DFT-PBEsol run on Ba3In2WO9 (space group P-3m1) finished: lowest optical phonon at the zone centre (negative if imaginary) = -68.70 cm⁻¹
DFT-r2SCAN run on Ca2CdO3 (space group P-3m1) finished: formation energy = -2.58 eV per atom